First-principles data

Formula & System & Method & Remark & Ga 1s XPS binding energy shift (initial-state approximation) referenced to the mean of all Ga sites in the defect-free film [eV] & Ga 1s binding energy shift in the initial-state approximation, relative to the same atom without the defect [eV] \\
\hline
low-density a-InGaZnO$_4$ (ρ = 5.53 g/cm³) & Ga atom (bonded to 4 O; 3.81 Å from the defect) at an O vacancy (charge 0; the missing O was bonded to 1 In, 1 Ga and 1 Zn; nearest metals Zn at 1.4 Å, Ga at 1.7 Å, In at 1.9 Å, Zn at 2.8 Å and Zn at 3.4 Å) & r2SCAN & not checked against measurements; a learned potential made the glass; with the core hole its sign may differ & 0.11 & 0.12 \\